Computed values

formula & symmetry & case & functional & result \\
\hline
rock-salt TiN & Fm-3m & Pd substituting for Ti, 6.25% Pd & DFT-r2SCAN & lattice parameter along the a axis 4.254 Å; mean dopant–neighbour distance over the 6 closest atoms 2.244 Å; ΔV/V (per-atom volumes) 1.541 % \\
Cd4Hg3Te7 & R3m & magnesium substituting for cadmium (MgCd) (site 3 of 4), 1 of 12 replaced & DFT-HSE06 & lattice parameter along the a axis 8.036 Å; lattice parameter b 4.639 Å; c lattice constant 26.62 Å; mean dopant–neighbour distance over the 4 closest atoms 2.804 Å; ΔV/V (per-atom volumes) -0.218 % \\
Cr2TiNbN4 & P1 & Cl substituting for N (site 5 of 8), 1 in 16 & DFT-PBEsol & lattice parameter along the a axis 2.993 Å; lattice parameter b 5.150 Å; c lattice constant 9.997 Å; mean dopant–neighbour distance over the 6 closest atoms 2.406 Å; ΔV/V (per-atom volumes) 3.183 % \\
Sn2SiGe3 & I-4m2 & - & DFT-r2SCAN & lattice parameter along the a axis 4.184 Å; c lattice constant 17.87 Å \\
chalcopyrite AgInS2 & I-42d & ruthenium substituting for indium (RuIn), 1 of 8 replaced & DFT-r2SCAN & lattice parameter along the a axis 5.863 Å; c lattice constant 11.23 Å; mean dopant–neighbour distance over the 4 closest atoms 2.258 Å; ΔV/V (per-atom volumes) -1.977 % \\
Ga3AlP2Sb2 & Cm & - & DFT-r2SCAN & lattice parameter along the a axis 7.113 Å; lattice parameter b 4.108 Å; c lattice constant 13.68 Å; density 4.571 g/cc; average distance from each atom to its closest neighbor 2.443 Å; mean bond length at the Al site for 4-fold coordination 2.531 Å \\
Sr2TiRuO6 & Fm-3m & La substituting for Sr, 1 in 8 & DFT-r2SCAN & lattice parameter along the a axis 7.837 Å; mean dopant–neighbour distance over the 12 closest atoms 2.732 Å; ΔV/V (per-atom volumes) 0.200 % \\
YPt6Ga & P4/mmm & Cu substituting for Pt (next to 2 Ga, 8 Pt and 2 Y), 1 in 24 & DFT-r2SCAN & lattice parameter along the a axis 4.034 Å; c lattice constant 7.873 Å; mean dopant–neighbour distance over the 12 closest atoms 2.783 Å; ΔV/V (per-atom volumes) -0.428 % \\